Computed values

Calculations on the Au_Ga defect in beta-Ga2O3 (space group C2/m, monoclinic) (charge -1, spin 1/2, on the Ga site with 6 O at a mean 2.00 Å, about C1 symmetry, nucleus: Ga with 4 O at 1.80 to 1.86 Å, 3.38 Å from the atom with the most spin) with r2SCAN on HSE06 geometries yield an e²qQ/h for ⁶⁹Ga of 20.8 MHz and a net spin within the atom's Voronoi cell of 0.004 electrons.

Calculations on the Pt_i defect in GaN (charge +3, spin 1/2, about C1 symmetry, nucleus: Ga with 4 N at 1.82 to 2.08 Å and 1 Pt at 2.40 Å, 2.4 Å from the atom with the most spin) with HSE06 (remark: this charge is never the stable one) yield an e²qQ/h for ⁶⁹Ga of -60.5 MHz, an asymmetry of the EFG tensor of 0.21, a net spin within the atom's Voronoi cell of -0.005 electrons, a l = 0 projected spin population in the atom's PAW sphere of -0.002 electrons and a p-projected spin magnetization within the atom's PAW sphere of -0.002 electrons.